Simulation summary

HSE12s+SOC run on La6Cu3Ni (Amm2), -0.5% uniaxial strain along [010] finished: calculated VBM–CBM gap = 0.0 eV